Simulation summary

HSE06@PBE predicts that SnGeSeTe(11-20) surface (R3m) (film thickness 8.4 Å) has an ionization energy of 4.79 eV.